Computed values

hybrid DFT (HSE06) gives monoclinic Mn$_{2}$Co$_{8}$Al$_{5}$In [P2/m] a mean density of states in a window of roughly ±0.4 eV centred on E$_{F}$ of 0.335 states/eV per atom, a spin polarisation near the Fermi level of -16.22 % and a highest spin moment of any atom of 3.674 Bohr magnetons.
DFT-LDA predicts that monoclinic CoNi$_{3}$B$_{4}$ [Cm] has a mean density of states in a window of roughly ±0.4 eV centred on E$_{F}$ of 0.393 states/eV per atom.